DFT results

1. ScIn2AlN4 (space group C2/m, monoclinic), neutral aluminum on the indium site, 32-atom cell, from the pure elements: r²SCAN (remark: doubtful: it includes the strain energy of another functional's geometry) defect formation enthalpy ΔHf -2.6 eV
2. SrBiTe2F, neutral fluorine-site vacancy in a sheet, 20-atom cell, from the pure elements: r²SCAN (remark: doubtful: it includes the strain energy of another functional's geometry) defect formation enthalpy ΔHf 6.4 eV
3. Ti2HfCN2 (space group Imm2, orthorhombic), neutral carbon-site vacancy, 30-atom cell, from the pure elements: r²SCAN defect formation enthalpy ΔHf 1.8 eV
4. molybdenum mononitride (MoN) (space group P63/mmc, hexagonal), neutral nitrogen-site vacancy, 32-atom cell, Mo-rich: PET-OMAD-S (machine-learned potential) defect formation enthalpy ΔHf 0.4 eV
5. TiWAl6 (space group P4/mmm), neutral Ti vacancy, 32-atom cell, from the pure elements: MACE-MPA-0 (machine-learned potential) defect formation enthalpy ΔHf 2.7 eV
6. Mg2Zn5O7 (space group R3m, rhombohedral), neutral zinc-site vacancy (site 3 of 5), 42-atom cell, from the pure elements: PET-OMat-S (machine-learned potential) defect formation enthalpy ΔHf 5.2 eV
7. Mg3Zn4O7 (space group R3m, rhombohedral), neutral oxygen-site vacancy (site 1 of 7), 42-atom cell, from the pure elements: PBE+D3 (remark: doubtful: it includes the strain energy of another functional's geometry) defect formation enthalpy ΔHf 4.5 eV
8. Ge5Si (space group P21, monoclinic), neutral germanium-site vacancy (site 2 of 4), 24-atom cell, Ge-rich: MS2 (remark: doubtful: it includes the strain energy of another functional's geometry) defect formation enthalpy ΔHf 3.1 eV
9. ruthenium (Ru), neutral carbon interstitial defect, 36-atom cell, from the pure elements: r²SCAN (remark: doubtful) defect formation enthalpy ΔHf 1.9 eV
10. BP (space group Imm2), neutral P vacancy, under -1.2% of biaxial strain in the (110) plane, 32-atom cell, P-rich: PBEsol defect formation enthalpy ΔHf 5.9 eV
11. HfTaNbC3 (space group P3m1, trigonal), neutral carbon interstitial, 24-atom cell, from the pure elements: LDA (remark: doubtful: it includes the strain energy of another functional's geometry) defect formation enthalpy ΔHf 4.2 eV
12. tungsten (W), neutral hydrogen interstitial defect, 32-atom cell, from the pure elements: r2SCAN+SOC (remark: doubtful: it includes the strain energy of another functional's geometry) defect formation enthalpy ΔHf 1.0 eV